First-principles data

1. TaNb2Mo2 (Cmcm, #63): r2SCAN meta-GGA resistivity–mean free path product along the worst axis 9.89 ×10⁻¹⁶ Ω m²
2. Cs2NpI2Br4 (I4/mmm): r²SCAN+rVV10 enthalpy of formation -1.79 eV/atom